Calculated properties

Compound	Symmetry	Functional	Result	experiment
BaP6N12H4	Fmm2	r²SCAN shifted to the HSE06 gap	refractive index along the a axis at 589 nm 1.90; refractive index along the b axis at 589 nm 1.90; refractive index nc at 589 nm 1.91	-
S3TeW2	P-6m2	r²SCAN+rVV10 shifted to the HSE06 gap	refractive index at 589 nm (E ⊥ c) 4.09; refractive index nc at 589 nm 3.38	-
Ba3Ge2O8Sn	P-3m1	r²SCAN shifted to the HSE06 gap	refractive index at 589 nm (E ⊥ c) 2.05; refractive index nc at 589 nm 2.11	-
colemanite (CaB3O4(OH)3·H2O)	-	r²SCAN shifted to the HSE06 gap	refractive index n at 27° from [100] (λ = 589 nm) 1.58; refractive index along the b axis at 589 nm 1.59; refractive index at 49° from [001] at a wavelength of 589 nm 1.62	refractive index 1.592 (colemanite, at 589 nm)
C14H32Cl8Fe2N4O6	P-1	r²SCAN+rVV10 shifted to the HSE06 gap	refractive index n for 589 nm light polarised nearly normal to the b–c plane 1.70; refractive index at 13° from [001] at a wavelength of 589 nm 1.72; n (λ = 589 nm, E at 24° to b) 1.73	-
B2CsH8Tl	R-3m	r²SCAN shifted to the HSE06 gap + SOC	refractive index at 589 nm (E ⊥ c) 1.74; refractive index nc at 589 nm 1.72	-
C13H6F5N	P-1	r²SCAN+rVV10 shifted to the HSE06 gap	n (λ = 589 nm, E at 48° to b) 1.48; refractive index n at 34° from [100] (λ = 589 nm) 1.92; refractive index at 19° from [001] at a wavelength of 589 nm 2.53	-
C15H17Cl2NO2	P-1	r²SCAN+rVV10 shifted to the HSE06 gap	RI at 589 nm (close to the ab-plane normal) 1.56; n (λ = 589 nm, E at 32° to b) 1.80; refractive index n at 18° from [100] (λ = 589 nm) 1.81	-
RbAgCu2Br4	I222	r²SCAN+rVV10 shifted to the HSE06 gap	refractive index along the a axis at 589 nm 1.99; refractive index along the b axis at 589 nm 1.94; refractive index nc at 589 nm 1.93	-
C7H12N2O3	P-1	r²SCAN+rVV10 shifted to the HSE06 gap	n (λ = 589 nm, E at 14° to b) 1.55; refractive index at 19° from [001] at a wavelength of 589 nm 1.66; refractive index n at 13° from [100] (λ = 589 nm) 1.67	-
AsGd2LiS2	Immm	r²SCAN shifted to the HSE06 gap	refractive index along the a axis at 589 nm 4.06; refractive index along the b axis at 589 nm 2.94; refractive index nc at 589 nm 3.57	-
C32H22Cd2N6O14	P-1	r²SCAN+rVV10 shifted to the HSE06 gap	refractive index n at 40° from [100] (λ = 589 nm) 1.62; n (λ = 589 nm, E at 38° to b) 1.80; n (λ = 589 nm, E at 53° to b) 1.91	-
I6O18TiTl2	R-3	r²SCAN shifted to the HSE06 gap	refractive index at 589 nm (E ⊥ c) 2.18; refractive index nc at 589 nm 2.24	-
AgCl8H2Mn	C2/m	r²SCAN+U+rVV10 shifted to the HSE06 gap	refractive index nc at 589 nm 0.87; refractive index n for 589 nm light polarised nearly normal to the b–c plane 2.01; refractive index n for 589 nm light polarised nearly perpendicular to (010) 2.39	-
B2O6Rb3Sm	P-3m1	r²SCAN shifted to the HSE06 gap	refractive index at 589 nm (E ⊥ c) 1.68; refractive index nc at 589 nm 1.64	-
AgBaF5	P-1	r²SCAN shifted to the HSE06 gap	n (λ = 589 nm, E at 41° to b) 1.54; n (λ = 589 nm, E at 49° to b) 1.88; refractive index at 22° from [001] at a wavelength of 589 nm 1.93	-
H2Na2Te	C2/c	r²SCAN shifted to the HSE06 gap	refractive index n at 34° from [100] (λ = 589 nm) 2.10; refractive index along the b axis at 589 nm 2.17; refractive index at 55° from [001] at a wavelength of 589 nm 2.17	-
C9H12CuN4O6	P-1	r²SCAN+rVV10 shifted to the HSE06 gap	n (λ = 589 nm, E at 24° to b) 1.54; refractive index n at 47° from [100] (λ = 589 nm) 1.68; refractive index n at 46° from [100] (λ = 589 nm) 1.76	-
Pb3SnTe4	Pmn21	r²SCAN shifted to the HSE06 gap + SOC	refractive index along the a axis at 589 nm 3.52; refractive index along the b axis at 589 nm 3.84; refractive index nc at 589 nm 4.19	-
Zn2FeSbO6	R3	r²SCAN+U shifted to the HSE06 gap	refractive index at 589 nm (E ⊥ c) 2.14; refractive index nc at 589 nm 2.11	-
C15H11ClN2O3	P-1	r²SCAN+rVV10 shifted to the HSE06 gap	n (λ = 589 nm, E at 53° to b) 1.58; refractive index n at 26° from [100] (λ = 589 nm) 1.79; n (λ = 589 nm, E at 39° to b) 1.91	-
BaCN2	R-3c	r²SCAN shifted to the HSE06 gap	refractive index at 589 nm (E ⊥ c) 1.75; refractive index nc at 589 nm 2.09	-
Ca4ZrTi3Si4O20	P-1	r²SCAN shifted to the HSE06 gap	n (λ = 589 nm, E at 48° to b) 1.88; refractive index n at 27° from [100] (λ = 589 nm) 1.90; refractive index at 25° from [001] at a wavelength of 589 nm 2.04	-
BaCu2F8	C2	r²SCAN shifted to the HSE06 gap	refractive index along the b axis at 589 nm 1.59; refractive index at 12° from [001] at a wavelength of 589 nm 1.72; refractive index n at 22° from [100] (λ = 589 nm) 1.83	-